{"compound": "C2Hf3Mo3N4", "space_group": "P-3m1", "system": "at a pressure of 20 GPa", "method": "PBEsol", "volume [Å³ per atom]": 10.5}
{"compound": "CNa2O7PSn", "space_group": "P21/m", "method": "MACE-MPA-0 (machine-learned potential)", "volume [Å³ per atom]": 14.3}
{"compound": "Al2As3Ga", "space_group": "P3m1", "system": "ε_[1-100] = +1.6%, uniaxial", "method": "PET-OMAD-S+D3(BJ) (machine-learned potential)", "volume [Å³ per atom]": 22.3}
{"compound": "La2LiNiSb4", "space_group": "P-4m2", "method": "r2SCAN", "volume [Å³ per atom]": 25.1}